1. rutile GeO2 (P42/mnm) with Ta on 4.17% of the Ge sites (1.5×10²¹ cm⁻³), periodic array of neutral dopants, at the undoped r2SCAN lattice, no spin-orbit coupling: HSE06 on r2SCAN geometries (remark: not checked against measurements) mean energy of the lowest majority-spin Ta d level in the conduction band (above the valence band edge) 5.91 eV, bottom of the lowest majority-spin Ta d level in the conduction band (above the valence band edge) 5.77 eV, top of the lowest majority-spin Ta d level in the conduction band (above the valence band edge) 6.07 eV, filling of the lowest majority-spin Ta d level in the conduction band 0.0 %, share on Ta of the lowest majority-spin Ta d level in the conduction band 50 %